Simulation summary

According to HSE12s, the neutral point defect V_Zr in ZrNiGe2 in P4/nmm (32-atom cell) has a DOS near EF (about ±0.4 eV) of 0.461 states/eV per atom.
At the r²SCAN+rVV10 level, Hf3Rh2NiGa3 in P-62m shows a DOS near EF (about ±0.2 eV) of 0.474 states/eV per atom.
According to PBEsol+D3(BJ), a sheet of SbInSeTe2 in R3m (1 layer) (remark: doubtful) has an ionisation energy of 4.70 eV.
At the r²SCAN level, a (010) slab of Ge3O4 in Pbam (8.4 Å film) shows an ionisation energy of 6.06 eV.
According to HSEsol, a (010) slab of CsRbHOCl in Cm (12.9 Å film) has a calculated band-gap energy of 3.46 eV.
According to GGA-PBEsol, a (100) slab of nickel bismuthide in Cmcm (5.5 Å film) (remark: doubtful) has a DOS near EF (about ±0.2 eV) of 0.533 states/eV per atom.
According to r²SCAN, the point defect Ir_Pt (site 2 of 2) in FePt3 in P4/mmm (1 in 24) has a DOS near EF (about ±0.4 eV) of 0.716 states/eV per atom, an electron spin polarization in an energy window around EF of 2.75 %, a net magnetic moment of the simulation cell (spin only) of 0.384 μB and a maximum local spin moment of 3.623 μB.
According to SCAN, the (100) surface of CaAl2Se4 in I422 (3.7 Å film) has a calculated band-gap energy of 3.31 eV.
At the vdW-DF-C09 level, a nanosheet of V3CrSe8 in R-3m (2 layers) shows a DOS near EF (about ±0.2 eV) of 0.689 states/eV per atom, an electron spin polarization in an energy window around EF of 55.84 % and a maximum local spin moment of 2.635 μB.
At the r²SCAN level, Li2Ta5NbO16 in Pc shows a crystal density of 7.666 g/cm³, an average nearest-neighbour interatomic distance of 1.909 Å, a unit-cell parameter a of 7.492 Å, a lattice parameter b of 5.041 Å, a lattice parameter c of 15.24 Å and a lattice angle β of the conventional cell of 107.4 °.
According to GGA-PBEsol, V3Mo3Al in P-1 has a formation enthalpy of -0.12 eV atom⁻¹.
According to HISS, the point defect Pb_In in a sheet of InGaSeTe (1 in 9) has a calculated largest energy gap near the Fermi level of 0.771 eV and a maximum local spin moment of 0.194 μB.
At the HSE level, the point defect Ge_Si (4-fold site) in Sr2MgAu4Si3 in P-4m2 (1 in 12) shows a DOS near EF (about ±0.4 eV) of 0.319 states/eV per atom.
At the DD-r²SCANH level, the point defect Bi_Mg (site 1 of 3) in beta-dimagnesium silicate (1 in 8) shows a calculated ε(lowest unoccupied) − ε(highest occupied) of 3.491 eV, a net magnetic moment of the simulation cell (spin only) of 1 μB and a maximum local spin moment of 0.410 μB.
According to HSE, CoAu2Zn5 in I4/mmm has a DOS near EF (about ±0.2 eV) of 0.256 states/eV per atom.
At the HSE level, a neutral Pd vacancy in CaPdO3 in P6322 (30-atom cell, from the pure elements) (remark: doubtful: it includes the strain energy of another functional's geometry) shows a ΔEf of 6.35 eV.